## amorphous HfO₂ surface bearing 6.7 OH groups per nm², reaction O-[C3H7Cl2Si]* + HfCl4 → O-HfCl3* + [C3H7Cl2Si]Cl* at a full inhibitor layer of trichloro(propyl)silane (bound by Si(nPr)Cl3 + H* → SiC3H7Cl2* + HCl; 2.5 per nm²), less one molecule per cell,, 1.19 nm² cell
optB88-vdW//r2SCAN+rVV10 results
remark: not checked against measurements; one patch of a glass that a learned potential made
energy change of reaction from isolated reactants to adsorbed products: -0.59 eV

## α-cristobalite SiO₂(101) slab terminated with NH₂ at 4.9 groups/nm², reaction N-H* + RuCp2 → N-Ru(C5H5)* + CpH (RuCp2 = bis(cyclopentadienyl)ruthenium), 1.63 nm² cell
rev-vdW-DF2//r2SCAN+rVV10 results
remark: not checked against measurements; the slab has a lower form; the surface is metastable, as it has a lower form
energy change of reaction from isolated reactants to adsorbed products: 1.05 eV
reaction energy between isolated reactants and isolated products: 2.22 eV
E_des of the gaseous product: 1.17 eV

## amorphous Si₃N₄ with 4.3 NH₂ and 4.3 NH per 100 Å² of surface, reaction N-H* + Ru(EtCp)2 → N-Ru(EtCp)* + EtCpH (Ru(EtCp)2 = bis(ethylcyclopentadienyl)ruthenium) at a full inhibitor layer of phenol (bound by phenol → C6H5O* + H*; 1.7 per nm²), less one molecule per cell,, 1.16 nm² cell
HSE06-D3(BJ)//r2SCAN+rVV10 results
remark: not checked against measurements; its edge-sharing tetrahedra may be unusually reactive; one patch of a glass that a learned potential made; the slab has a lower form
energy change of reaction from isolated reactants to adsorbed products: 0.73 eV
reaction energy between isolated reactants and isolated products: 2.04 eV

## bare TiN(100), reaction MoO2Cl2 → MoO2Cl* + Cl* at a full inhibitor layer of iodoethane (bound by EtI → C2H5* + I*; 1.7 per nm²), less one molecule per cell,, 1.78 nm² cell
optB88-vdW//r2SCAN+rVV10 results
remark: not checked against measurements; its electronic state is in doubt
energy change of reaction from isolated reactants to adsorbed products: -3.13 eV

## bare Cu(111), reaction Ru(PhEt)(Et-chd) → Ru(PhEt)* + Et-chd* (Ru(PhEt)(Et-chd) = (1-ethyl-1,4-cyclohexadiene)(ethylbenzene)ruthenium) at a full inhibitor layer of pyridine (bound by pyridine → C5H4N* + ½ H2; 4.7 per nm²), less one molecule per cell,, 1.48 nm² cell
optB88-vdW//r2SCAN+rVV10 results
remark: not checked against measurements; the inhibitors move aside, over an unknown barrier
energy change of reaction from isolated reactants to adsorbed products: -0.14 eV

## bare cubic TaN(100), distorted, reaction C2H3O2* + H2 → AcOH + H* at a full inhibitor layer of acetic acid (bound by AcOH → C2H3O2* + ½ H2; 5.2 per nm²), 1.54 nm² cell
r2SCAN+rVV10 results
remark: this method missed its lab check on layers' densities and losses; a structure isn't fully relaxed; the ideal slab's distortion is peculiar to this cell
reaction energy between isolated reactants and isolated products: 2.80 eV
E_des of the gaseous product: 1.86 eV

## amorphous InGaZnO₄ surface bearing 6.9 OH groups per nm², reaction HfCp(NMe2)3 → Hf(C5H5)(NMe2)2* + NMe2* (with further changes of bonds; HfCp(NMe2)3 = (cyclopentadienyl)tris(dimethylamido)hafnium), 1.16 nm² cell
rev-vdW-DF2//r2SCAN+rVV10 results
remark: not checked against measurements; one patch of a glass that a learned potential made; other bonds change too; the slab has a lower form
energy change of reaction from isolated reactants to adsorbed products: -1.23 eV

## bare Co(0001) slab, reaction C5H7O2* + H2O → Hacac + OH* at a full inhibitor layer of acetylacetone (enol) (bound by Hacac → C5H7O2* + ½ H2; 2.7 per nm²), 1.47 nm² cell
optB88-vdW//r2SCAN+rVV10 results
remark: r2SCAN+rVV10 missed its lab check on layers' densities and losses
energy change of reaction from isolated reactants to adsorbed products: 0.34 eV
reaction energy between isolated reactants and isolated products: 0.78 eV
E_des of the gaseous product: 0.44 eV

## Mo(110) with a (2×1) overlayer of 0.5 ML O in threefold hollow sites, reaction HfCp(NMe2)3 → Hf(NMe2)3* + C5H5* (HfCp(NMe2)3 = (cyclopentadienyl)tris(dimethylamido)hafnium), 1.12 nm² cell
r2SCAN+rVV10 results
remark: not checked against measurements
ΔE_rxn (separated reactants → adsorbed products, surface annealed): -2.37 eV

## 2×1-reconstructed Ge(100) with both atoms of each dimer terminated by one H apiece, reaction Ge-H* + B2H6 → Ge-B2H5* + H2, 1.28 nm² cell
HSE06-D3(BJ)//r2SCAN+rVV10 results
remark: not checked against measurements; other bonds change too
energy change of reaction from isolated reactants to adsorbed products: -0.19 eV
reaction energy between isolated reactants and isolated products: -0.12 eV
E_des of the gaseous product: 0.07 eV

## 2×1-reconstructed Si(100) with both atoms of each dimer terminated by one H apiece, reaction Si-H* + NiCp2 → Si-Ni(C5H5)* + CpH (NiCp2 = bis(cyclopentadienyl)nickel), 1.18 nm² cell
optB88-vdW//r2SCAN+rVV10 results
remark: not checked against measurements
energy change of reaction from isolated reactants to adsorbed products: -0.48 eV
reaction energy between isolated reactants and isolated products: -0.42 eV

## bare NiAl(110) surface, reaction MoCl5 → MoCl4* + Cl* at a full inhibitor layer of butanethiol (bound by BuSH → C4H9S* + ½ H2; 6.5 per nm²), less one molecule per cell,, 0.92 nm² cell
rev-vdW-DF2//r2SCAN+rVV10 results
remark: not checked against measurements; the inhibitors move aside, over an unknown barrier; the reference layer relaxed to a lower form
energy change of reaction from isolated reactants to adsorbed products: -0.47 eV

## bare W(110), reaction [C6H5O]* + Hf(NMe2)4 → NMe2* + [C6H5O]Hf(NMe2)3* (Hf(NMe2)4 = tetrakis(dimethylamido)hafnium) at a full inhibitor layer of phenol (bound by phenol → C6H5O* + ½ H2; 2.7 per nm²), 1.48 nm² cell
r2SCAN+rVV10 results
remark: not checked against measurements
energy change of reaction from isolated reactants to adsorbed products: -0.46 eV

## amorphous MoO3 with 4.1 OH per nm² (a model of molybdenum's native oxide), carrying the product of O-H* + MoO2Br2 → O-MoO2Br* + HBr, reaction MoO2Br* + H2 → (MoO2Br·H2)* (with its H-H bond parted), 1.46 nm² cell
HSE06-D3(BJ)//r2SCAN+rVV10 results
remark: not checked against measurements; one patch of a glass that a learned potential made; the path was followed in a higher electronic state; the precursor's own reaction is doubtful
energy change of reaction from isolated reactants to adsorbed products: -1.23 eV

## NiSi(010) (bare, space group Pnma, shortest axis b), reaction HfCp(NMe2)3 → Hf(NMe2)3* + C5H5* (with further changes of bonds; HfCp(NMe2)3 = (cyclopentadienyl)tris(dimethylamido)hafnium), 1.13 nm² cell
rev-vdW-DF2//r2SCAN+rVV10 results
remark: not checked against measurements; other bonds change too; the slab has a lower form
energy change of reaction from isolated reactants to adsorbed products: -1.91 eV

## amorphous Ta₂O₅ with 4.7 OH/nm² after O-H* + Ru(cymene)(chd) → O-Ru(cymene)(chd·H)*, reaction Ru(cymene)(chd·H)* + H2 → Ru(chd·H)(H2)* + cymene (with the co-reactant's H-H bond parted), 1.27 nm² cell
optB88-vdW//r2SCAN+rVV10 results
remark: not checked against measurements; one patch of a glass that a learned potential made; the slab has a lower form
energy change of reaction from isolated reactants to adsorbed products: -0.03 eV
reaction energy between isolated reactants and isolated products: 1.23 eV
E_des of the gaseous product: 1.26 eV